rev-vdW-DF2 run on NO adsorbed on Ru(0001) precovered with 1.3 PhEt per nm², 1.59 nm² cell, PhEt: ethylbenzene finished: nearest-neighbour N_ads–Ru_surf distance = 1.99 Å, nearest-neighbour O_ads–Ru_surf distance = 2.24 Å, intramolecular N–O bond length of the adsorbed species = 1.30 Å